Task: estimate the DFT-r2SCAN result for PdNi5 (space group Cmmm, orthorhombic).
Answer: density ρ 9.762 g/cc, average distance from each atom to its closest neighbor 2.469 angstrom, lattice parameter a 3.571 angstrom, length of lattice vector b 10.67 angstrom, unit-cell edge length c 3.571 angstrom and ⟨d_NN⟩ (Pd site, 12-fold coordination) 2.548 angstrom

Task: estimate the DFT-r2SCAN result for Mg2ScPd2 (space group C2/m, monoclinic) (remark: without LO-TO splitting).
Answer: highest Γ-point phonon frequency 280 cm-1

Task: estimate the SevenNet-l3i5 (machine-learned potential) result for In4AlSb4As (space group Imm2, orthorhombic).
Answer: softest optical mode frequency at q = 0 (negative if unstable) 29.17 cm-1

Q: What does DFT-r2SCAN give for Ag2Rh5 (space group I4/mmm, tetragonal) (ε = +3% along [001], all other strain components zero)?
A: The average DOS within approximately ±0.2 eV of the Fermi level is 1.144 states/eV per atom, the ΔE vs. the undeformed cell is 9.988 meV atom⁻¹ and the uniaxial tensile stress (negative in compression) is 6.909 GPa.

Task: estimate the DFT-PBEsol result for AgBS2 (space group I-42d, tetragonal) (under biaxial strain of -3% in the (001) plane).
Answer: average volume per atom 15.4 A^3/atom

Q: What does DFT-PBEsol give for Sc4TiVNi6 (space group C2/m, monoclinic) (pressurized to 10 GPa)?
A: The average DOS within approximately ±0.4 eV of the Fermi level is 0.869 states/eV per atom.

Q: What does PET-OMat-S (machine-learned potential) give for Mg2Pd2Ga (space group Immm, orthorhombic)?
A: The G_H is 25.57 GPa, the Hill-averaged Young's modulus is 69.45 GPa, the Voigt-Reuss-Hill Poisson ratio ν_VRH is 0.358, the aggregate compressional wave velocity V_P is 4.331 km/s, the polycrystalline shear wave velocity is 2.038 km/s and the elastic-constant Debye temperature T_D is 261.2 K.

Task: estimate the PET-OMAD-S (machine-learned potential) result for Ba3Mg5Ge4 (space group P-43m, cubic).
Answer: average volume per atom 29.3 A^3/atom